| formula | space group | case | theory | calculated smallest direct gap [eV] |
|---|---|---|---|---|
| cubic ZnGa$_2$S$_4$ | Fd-3m | - | GW (G0W0 from PBEsol) | 2.464 |
| hexagonal Ba$_2$TlPCl$_2$ | P-6m2 | -2.25% uniaxial strain along [1-100], other dimensions held | GLLB-SC | 1.993 |